First-principles data

[r2SCAN+rVV10] a-SiO2 with 4.1 surface OH sites per nm², gain peak (mostly the Si-C stretch of C bonded to two C and Si) in the infrared difference spectrum (after less before, reacting groups only, field normal to the surface, 20 cm-1 line width) of the step O-H* + SiPh(OMe)3 → O-SiPh(OMe)2* + MeOH, 1.5 nm² supercell (remark: not checked against measurements; one small patch, and a learned potential made the glass; the product may have lower forms): infrared intensity gained (per cell, as that of one line of the same height) = 14 km/mol
[r2SCAN+rVV10] hydroxylated hexagonal La2O3(0001) at a coverage of 10.0 OH per nm², gain peak (mostly the O-H stretch of weakly hydrogen-bonded OH bonded to three La; the 3rd highest in wavenumber of 3 such) in the infrared difference spectrum (after less before, reacting groups only, field normal to the surface, 20 cm-1 line width) of the step O-H* + HfCl4 → O-HfCl3* + HCl, 1.2 nm² supercell (remark: not checked against measurements; one of several forms of this termination; the product may have lower forms): infrared intensity gained (per cell, as that of one line of the same height) = 21 km/mol